DFT results

According to r²SCAN, Ca3BeGe6 (Pm) has a mean distance from the Be site to its 4 nearest neighbours of 2.495 Å. Experimentally, unstrained GeSe3Tl2 (triclinic, P-1) has a band gap of 1.7 eV. According to HSE06, GeSe3Tl2 (P-1) (+0.75% biaxial strain in the (001) plane) has a calculated band gap of 1.8 eV. At the r²SCAN level, 87R-CSi (+1.5% uniaxial strain along [1-100], other dimensions held) shows an energy relative to the unstrained cell of 3.714 meV/atom and a uniaxial stress, positive in tension of 7.604 GPa. According to N12, Cr2Pd3Pt3 (Fmmm) (spins ferromagnetic) has a net magnetic moment of 0.6 μB/atom. According to v2-sregTM, HfMo3Se2Te6 (P3m1) has a calculated band gap of 0.0 eV. At the PBEsol+DMFT level, Sr2FeIr4Ge3 (strontium iron iridium germanide) (P-4m2) (+1.5% uniaxial strain along [110]) shows a largest lasting moment of a d shell in the paramagnet of 2.490 μB and a largest instantaneous moment of a d shell of 2.727 μB. According to PBEsol, Ba2YAgO4 (barium yttrium silver oxide) (P4/mmm) has a calculated band gap of 2.0 eV. According to GW (G0W0@HSE06), AsBaCdF (P4/nmm) (-1.5% uniaxial strain along [001]) has a calculated band gap of 1.9 eV. At the optB88-vdW level, Sc3FeS6 (scandium iron sulfide) (R-3) shows a calculated band gap of 0.0 eV. At the HSE06 level, Br2HfI4In2 (C2/m) shows a calculated smallest direct gap of 2.936 eV. At the HSE06 level, the Mg-Nb-Cu compound MgNbCu2 (Fm-3m) (remark: without LO-TO splitting) shows a highest zone-center phonon frequency of 295 cm-1. According to MACE-MPA-0+D3(BJ) (machine-learned potential), CdSe4TeZn4 (R3m) has a volume of 25 Å³/atom. At the MACE-MPA-0 (machine-learned potential) level, BaAl2TiO6 (barium aluminum titanium oxide) (R3) (R3 order with 67% unlike pairs) shows a bulk modulus of 103 GPa. According to SevenNet-l3i5 (machine-learned potential), Ca2NPPb (P4/mmm) has a shear modulus (Hill average) of 27.98 GPa, a Young's modulus (Hill average) of 72.00 GPa, an elastic constant C11 of 129.5 GPa, an elastic constant C12 of 32.72 GPa, an elastic constant C13 of 24.37 GPa and an elastic constant C33 of 92.49 GPa. According to HSE06, Y2SnC (P63/mmc) has a density of states within about 0.2 eV of the Fermi level of 0.271 states/eV per atom, a shear modulus (Hill average) of 58.72 GPa, a Young's modulus (Hill average) of 143.1 GPa, an elastic constant C11 of 164.7 GPa, an elastic constant C12 of 49.12 GPa and an elastic constant C13 of 38.35 GPa. According to optB88-vdW, Ca2Au2Ga3Al (Cm) (+1.2% uniaxial strain along [100]) has a calculated band gap of 0.0 eV.